formula; theory; remark; Ed (hopping, easiest direction) [eV]
a single B adatom on Pt(111); r2SCAN+rVV10; "this method missed its lab check on barriers; the program warned about an electronic state"; 0.533
single Co adatom on Ru(0001) with 0.25 ML Mo substituted into the top layer; GGA-PBEsol; "not checked against measurements; the added element's arrangement is assumed"; 0.386
adsorbed Ti monomer on compressively strained Ta(110) (1.5%, biaxial); RPBE; "not checked against measurements; functionals disagree on its spin"; 0.204
Ta/Al(110) (single adatom); GGA-PBEsol; "the same calculation in r2SCAN+rVV10 missed its lab check on barriers; the adatom is metastable, as it's lower once it enters or rearranges the surface; it may sink or react before it hops"; 2.479